Calculated properties

Formula & Space group & Case & Method & Remark & Result \\
\hline
methylated amorphous SiO₂ as a model for SiOCH, with 2.8 Si–CH₃ nm⁻² and 1.4 OH nm⁻² & - & reaction O-[C3H9Si]* + Ta(NtBu)(NMe2)3 → O-Ta(NtBu)(NMe2)2* + [C3H9Si]NMe2 (Ta(NtBu)(NMe2)3 = (tert-butylimido)tris(dimethylamido)tantalum) at a full inhibitor layer of (dimethylamino)trimethylsilane (bound by SiMe3(NMe2) + H* → SiC3H9* + C2H7N; 0.7 per nm²), cell footprint 1.45 nm², gas pressure set to 10 Pa & transition-state theory on optB88-vdW//r2SCAN+rVV10 & not checked against measurements; from a constrained structure, not a true saddle; one patch of a glass that a learned potential made; the slab may have a lower form; with estimated vibrations & lg(r_net / s⁻¹) per site, competing pathways excluded, T = 150 °C -12.3; lg(r_net / s⁻¹) per site, competing pathways excluded, T = 250 °C -10.6; lg(r_net / s⁻¹) per site, competing pathways excluded, T = 350 °C -9.4 \\
dissociation of adsorbed cyclo[CH(SiH₃)CHCHCHCH] into adsorbed Cp and adsorbed SiH₃ on Si-terminated C54-TiSi₂(111) & - & - & harmonic transition-state theory on r2SCAN+rVV10//rev-vdW-DF2 & the same calculation in rev-vdW-DF2 missed its lab check on barriers; the surface itself rearranges & base-10 logarithm of the per-site reverse rate constant in s⁻¹ at 300 °C and unit coverages 5.6 \\
4H-silicon carbide & - & substitutional copper on the silicon site (Cu(Si)), 4H polytype, charge -1, spin 1, on the hexagonal site of Si, about C3v symmetry, nucleus: Cu with 4 C at 2.00 to 2.03 Å, part of the defect and with the most spin & DD-PBE0 on HSE06 geometries & not fully relaxed & ∫(ρ↑ − ρ↓) dV over the atom's Voronoi cell 0.573 electrons \\
bare (100) face of TiN & - & trimethylindium adsorbed, 1.16 nm² surface unit cell & RPBE//r2SCAN+rVV10 & not checked against measurements & molecular adsorption energy (negative if bound) 0.17 eV \\
otherwise clean Si(001)-2×1 under +3.0% in-plane strain & - & reaction GeH3* → GeH2* + H* (decomposition of an adsorbed fragment; the group's H moves to a surface Si atom that is two bonds from its site, and its Ge atom bonds to a surface Si atom that is bonded to its site) at the two atoms of one dimer (Si-GeH3 and Si-H), surface cell area 2.51 nm² & HSE06-D3(BJ)//r2SCAN+rVV10 & not checked against measurements; a bare dimer is flat rather than buckled in some state; on this stretched face a flat dimer may be lower & reaction energy to the product at the most stable site found -0.84 eV \\
the second transition state in the aqueous oxidation of the Si-Si bond of SiF3-Si(SiH3)3 (a cluster model of silicon) by H2O2 & - & 3 further explicit waters, etchant at 1 mol/L, multistep oxidation; at this point: Si-O forms, Si-Si breaks, O-O breaks and H transfer & B3LYP-D4/C-PCM & - & length of the Si–Si bond to the leaving group 2.457 Å; magnitude of the imaginary vibrational frequency 368 cm-1 \\
boron carbide & Cm, No. 8 & substitutional phosphorus on the carbon site (P(C)), substitutional site 2a, coordination number 6 with B ligands, mean bond length at the site 1.74 Å & r2SCAN with HSE06 band edges & this method missed its lab check on levels & ZPL energy for hole capture by the -1 charge state 2.90 eV; Franck-Condon shift dFC for capture of a hole by a center of charge -1 0.76 eV; average phonon energy for hole capture in charge state -1 68 meV; S (Huang–Rhys, lower bound) for h⁺ capture at q = -1 11.2; classical hole capture barrier (q = -1) 1.51 eV; full width at half maximum of the emission band at 300 K for hole capture at charge -1 0.57 eV \\
bare NiSi(010), in the setting Pnma, whose b is the shortest axis & - & surface Si atom (bonded to 4 Ni and Si, and to Cl of the adsorbate; 0.1 Å above the adsorbate-free surface's top heavy atom) beside reacted SiMe3Cl (split into C3H9Si (on Si) and Cl (on Si)), coverage 0.89 per nm² & r2SCAN ΔSCF on r2SCAN+rVV10 geometries & its lab check passed, but had no case like this; the thin slab distorts; the surface is metastable, as it has a lower form; other products may be lower & BE(Si 2p3/2) relative to the Fermi edge with single-line experimental calibration 99.86 eV; Si 2p3/2 binding energy shift relative to the substrate peak 0.29 eV; initial-state contribution to the Si 2p3/2 core-level shift relative to the substrate peak 0.20 eV; final-state relaxation term in BE(Si 2p3/2) − BE(substrate Si 2p3/2) 0.09 eV \\
elementary step *BOC(CH₃)(CHC(CH₃)(O)) → *acac + *B over Ir(111) & - & acac: acetylacetonate & optB88-vdW//rev-vdW-DF2 & not checked against measurements & reaction energy with each species adsorbed separately 0.97 eV \\
CN* on Si-terminated tetragonal WSi₂(112) & - & 1.24 nm² surface supercell & optB88-vdW//rev-vdW-DF2 & not checked against measurements; the surface itself rearranges & Ē_f per adsorbate (θ = 4.8 nm⁻², zero of energy: CH₄(g), NH₃(g), H₂(g)) 2.31 eV; Ē_f per adsorbate (θ = 9.6 nm⁻², zero of energy: CH₄(g), NH₃(g), H₂(g)) 2.52 eV \\
a-InGaZnO (In:Ga:Zn = 1:1:2) & - & O atom (bonded to 3 In and 1 Zn; 2.79 Å from the defect) at an O vacancy holding two H (charge +2; as one H on metal and a hydroxyl; the missing O was bonded to 3 In and 1 Zn; nearest metals Zn at 1.9 Å, In at 2.0 Å, In at 2.3 Å, In at 2.9 Å and Zn at 3.7 Å) & HSE06 on r2SCAN geometries & such values missed their lab check; a learned potential made the glass & C_Q (e²qQ/h) of ¹⁷O 3.30 MHz \\
aluminum & Fm3̄m, No. 225 & tensile loading in the [221] direction, uniaxial stress state & r2SCAN & - & energy relative to the unstrained structure at 15% tensile strain 76.3 meV/atom \\
reactant complex of the gas-phase ligand exchange Al(CH3CH(CH3)O)(CH3)2 + AlH3 → AlH(CH3)2 + AlH2(CH3CH(CH3)O) & - & 2S+1 = 1 & PW6B95-D3(BJ)//ωB97X-D3(BJ) & not checked against measurements & enthalpy change from the free reactants at 298 K -112.5 kJ/mol \\
low-density a-InGaZnO₄ (ρ = 5.24 g/cm³) & - & O atom (bonded to 1 In, 1 Ga and 2 Zn; 2.83 Å from the defect) at an O vacancy (charge +2; the missing O was bonded to 1 In, 2 Ga and 1 Zn; nearest metals Ga at 1.9 Å, Ga at 2.0 Å, Zn at 2.1 Å, In at 2.5 Å and Zn at 3.7 Å) & r2SCAN & such values missed their lab check; a learned potential made the glass; includes a lasting rearrangement of the glass & C_Q (e²qQ/h) of ¹⁷O -3.67 MHz; quadrupolar asymmetry parameter ηQ 0.74 \\
fluorine-doped R3m InGaZnO₄ with a dopant concentration of 3.1×10²¹ cm⁻³ (6.25% of the oxygen sites) & - & crystal with Ga and Zn in separate layers, periodic array of neutral dopants, site beside 1 Ga and 3 Zn, at the undoped r2SCAN lattice, site symmetry 3m, no spin-orbit coupling & HSE06 on r2SCAN geometries & this method missed its lab check; another form is close in energy, and other methods may prefer it & rigid-band optical mass m*_opt along c of the undoped crystal at matched electron density 1.05 mₑ; optical effective mass normal to c of the undoped host at the same electron density in the rigid-band approximation 0.532 mₑ \\
pentatungsten trisilicide & I4/mcm, No. 140 & antisite tungsten on the silicon sublattice (W(Si)), Si on Wyckoff site 8h & LAK + defect scattering theory & not checked against measurements; spin-orbit coupling would change it & direction-averaged residual resistivity per atomic percent in the dilute limit 53.9 μΩ cm per at.% \\
substitutional Si_Hf defect at the (010) 180° domain wall of Pca2_1 Hf₀.₅Zr₀.₅O₂ & - & with the tetragonal pattern kept and the polar layers in register, cations ordered in planes that alternate along c, at +1% biaxial strain across the polar axis, charge 0, defect at (0, 0, 0) of the non-polar parent's cell, one defect per 53 Å² of wall & r2SCAN on r2SCAN+rVV10 geometries & not checked against measurements; the defect partly reverses its neighbours & absolute value of the defect energy difference between the two domains 0.001 eV \\
amorphous WO₃ with 4.1 × 10¹⁴ OH/cm² (model of W native oxide) & - & MoO2Cl2 adsorbed on a full inhibitor layer of bis(dimethylamino)dimethylsilane (bound by SiMe2(NMe2)2 + 2 H* → SiC4H13N* + C2H7N; 2.0 per nm²), 1.46 nm² surface unit cell & r2SCAN+rVV10 & one patch of a glass that a learned potential made & nearest-neighbour distance from the molecule's Mo to surface O 2.13 Å; vertical distance of the precursor's Mo above the undisturbed layer's highest heavy atom 0.3 Å; net Bader charge on the adsorbed molecule -0.16 e \\
cubic boron nitride & - & substitutional oxygen on the nitrogen site (O(N)), global-minimum configuration found for each charge state & r2SCAN & not checked against measurements & minimum eigenvalue of the elastic dipole tensor P(q = -1), electron chemical potential at the VBM (positive for a defect that expands the host) 3.2 eV; intermediate principal double-force moment of the defect (elastic dipole, positive = expansive), charge -1, Fermi level at the top of the valence band 13.6 eV; P_max(q = -1, EF = E_VBM), largest eigenvalue of the elastic dipole tensor (positive = expansion) 17.5 eV \\
interstitial H near the interface of Hf0.5Zr0.5O2/SiO2 on Si(001) & - & 1.5 Å into the amorphous Hf0.5Zr0.5O2 from interface 3, the second interface of SiO2 with Hf0.5Zr0.5O2, bonded to 1 O at charge +1, bonded to 1 Hf at charge -1 & HSE06 & one site in one model; this method missed its lab check & isotropic 1H hyperfine parameter at the most spin-polarized atom in charge state 0 1329.9 MHz \\
surface decomposition of AlCl₄* to AlCl₃* + Cl* on the Al termination of Al₃Ti(110) & - & - & optB88-vdW//rev-vdW-DF2 & the same calculation in rev-vdW-DF2 missed its lab check & activation barrier relative to the adsorbed reactant 0.01 eV \\
the gas-phase reaction Sn(tBu)(NMe2)3 → Sn(tBu)(NMe2)2 + NMe2 & - & - & a collision-limit estimate on PBE0-D3(BJ) & not checked against measurements & upper-bound log10 k(p→∞) at 200 °C, with k in s⁻¹ -4.2; upper-bound log10 k(p→∞) at 300 °C, with k in s⁻¹ 0.1; upper-bound log10 k(p→∞) at 400 °C, with k in s⁻¹ 3.1 \\
the reaction CH3CHCHC* → CH3CCHC* + H* on Ru(10-11) & - & - & RPBE//rev-vdW-DF2 & not checked against measurements & reaction energy with each species adsorbed separately -0.12 eV \\
an adlayer of atomic I on Si-terminated HfSi(210) (axes b < c < a) & - & 1.07 nm² cell & r2SCAN+rVV10//rev-vdW-DF2 & not checked against measurements; at best metastable in rev-vdW-DF2 & adlayer formation energy per adsorbate at 8.4/nm², with gas-phase I2 as the reference state -1.27 eV \\
surface decomposition of CO₂* to CO* + O* on the Si termination of Mo₃Si(110) & - & - & rev-vdW-DF2 & this method missed its lab check & activation barrier relative to the adsorbed reactant 0.35 eV; transition-state level on the energy profile, with the gas-phase reactant as zero -0.09 eV \\
gas-phase reaction BMe2I → BMeI + Me & - & - & r2SCAN-D4//PBE0-D3(BJ) & not checked against measurements & bond dissociation enthalpy, ΔH_298 400.9 kJ/mol \\
restructured a-HfO₂ with F after substituting 2 F for each of 5.0 O atoms per nm² & - & surface unit cell of 1.20 nm² & RPBE//r2SCAN+rVV10 & a rebuilt layer, which a real surface needn't reach; one patch of a glass that a learned potential made & ΔV_vac relative to the unmodified surface, referenced to the bulk-like potential in the slab interior 0.71 eV \\
two-atom system of uncharged Li and Cs in free space & - & lowest state found, E_int/Vnn, with Vnn the nuclear repulsion energy & scalar-relativistic r2SCAN & not checked against measurements & Coulomb screening factor for atoms 0.35 Å apart 0.142; Coulomb screening factor for atoms 0.4 Å apart 0.118; Coulomb screening factor for atoms 0.45 Å apart 0.0996; Coulomb screening factor for atoms 0.5 Å apart 0.0848; Coulomb screening factor for atoms 0.6 Å apart 0.0618; Coulomb screening factor for atoms 0.7 Å apart 0.0452 \\
carbon-doped silicon (Fd-3m) with a substitutional dopant concentration of 7.7×10²⁰ cm⁻³ (1.56 at.%) & - & periodic dopants in charge state q = 0, undoped lattice parameters from r2SCAN, w/o SOC & TASK on r2SCAN geometries & not checked against measurements & valence-band shift ΔEv relative to the undoped crystal, aligned at the host cores 0.000 eV; unfolded spectral weight of the valence band maximum 96 %; VBM weight on C 1.5 %; shift of the conduction band minimum on doping, referenced to the host atomic cores -0.008 eV; spectral weight retained by the conduction band edge 90 %; C character of the CBM 2.4 % \\
reaction SnF(NH₂)₃⁺(g) → SnF(NH₂)₂(g) + NH₂⁺(g) & - & - & ωB97M-V//ωB97X-D3(BJ) & not checked against measurements & fragmentation energy at 0 K 5.24 eV \\
clean α-Al₂O₃(0001) slab & - & C atom (bonded to 2 C and F; one of 2 alike) of intact adsorbed hexafluorobutadiene, θ = 0.73 nm⁻² & r2SCAN ΔSCF on r2SCAN+rVV10 geometries & its lab check passed, but had no case like this & C 1s BE (vs. E_vac of the adsorbate-free surface, one-point calibration to experiment) 292.13 eV \\
polar orthorhombic (Pca21) HfO₂ with 25% Zr on the cation sites, the dopants filling adjacent cation planes in turn, normal to the a axis & - & 0 GPa, relaxed Hf₂₄Zr₈O₆₄ supercell, single domain, 1-axis on the long axis, 3-axis on the polarization vector as defined from cubic fluorite & HSE06 & not checked against measurements & piezo coefficient d33 -1.7 pm/V; piezo coefficient d31 -3.8 pm/V; piezo coefficient d32 -1.7 pm/V; piezo coefficient d15 -3.4 pm/V; piezo coefficient d24 5.8 pm/V; piezoelectric strain coefficient d33,f of a laterally clamped film, along c -3.22 pm/V \\